Computed values

At the GW (G0W0 from r2SCAN) level, C4H12I4N2 (space group No. 2) shows a calculated band gap of 3.87 eV.
At the r²SCAN level, MnIr4 (space group No. 12) shows a calculated band gap of 0.00 eV.